Computed values

crystal	space group	method	remark	average bond length from Mn to its 12 closest atoms [Å]
orthorhombic MnFeCo20Ni2	#38	DFT-PBEsol	doubtful	2.450